| crystal | system | functional | remark | shortest bond from adsorbate O to surface Si [Å] | shortest hydrogen bond (N-H···O, from the surface's H to the acceptor) [Å] | largest change in O-H bond length on adsorption [Å] |
|---|---|---|---|---|---|---|
| OH/β-Si3N4(0001) with 6.0 nm⁻² Si–H and 6.0 nm⁻² NH | coverage 0.67 per nm², intact | r2SCAN+rVV10 | at best metastable, as a reacted form is lower in r2SCAN+rVV10; a bond of the surface opens | 1.63 | 2.01 | 0.024 |